Simulation summary

Crystal & Space group & Functional & Remark & Result \\
\hline
BiCd2SbO6 & R3 & r2SCAN meta-GGA & - & phonon free energy at 50 K 54 meV/atom; phonon free energy at 100 K 51 meV/atom; phonon free energy at 200 K 38 meV/atom; phonon free energy at 298 K 16 meV/atom; phonon free energy at 600 K -89 meV/atom; phonon free energy at 1000 K -285 meV/atom \\
BiAuYb & P6$_3$mc & r²SCAN+SOC & The undoped crystal's own electrons and holes change the coefficient by 10 μV/K or more up to 10²¹ per cm³ at 300 K, up to 10²¹ at 600 K and up to 10²¹ at 900 K, and the second set's often at heavier doping and lower temperature too. Those values, of which some even have their sign reversed, hang on the overlap, and on giving electrons and holes the same relaxation time. r2SCAN can close a real gap & intrinsic carrier density at 300 K 4.8e+20 per cm³; intrinsic carrier density at 600 K 1.2e+21 per cm³; intrinsic carrier density at 900 K 2.2e+21 per cm³ \\
Ba2Sr2As2O & I4/mmm & r²SCAN+SOC & The undoped crystal's own electrons and holes change the coefficient by 10 μV/K or more up to 10¹⁸ per cm³ at 900 K, and the second set's often at heavier doping and lower temperature too. Those values hang on the gap, and on giving electrons and holes the same relaxation time. r2SCAN usually makes a gap too narrow. HSE06 gives these bands a gap of 1.07 eV & σ/τ (undoped, 600 K) 0.0012 ×10¹⁸ per Ω m s; σ/τ (undoped, 900 K) 0.030 ×10¹⁸ per Ω m s \\
Na3Mg(CO3)2Cl & Fd-3 & r2SCAN meta-GGA & - & Na root mean square displacement (1D RMSD) at 298 K 0.122 Å; Mg root mean square displacement (1D RMSD) at 298 K 0.086 Å; C root mean square displacement (1D RMSD) at 298 K 0.082 Å; O root mean square displacement (1D RMSD) at 298 K 0.104 Å; Cl root mean square displacement (1D RMSD) at 298 K 0.144 Å \\